Computed values

Task: estimate the HSE06 on r2SCAN geometries result for an O atom (bonded to 2 Ga and 2 Zn at 1.88 to 2.08 Å) in glassy InGaZnO4 (defect-free, quenched sample 4) (remark: such values missed their lab check; a learned potential made the glass).
Answer: ¹⁷O quadrupole coupling constant (C_Q) 2.43 MHz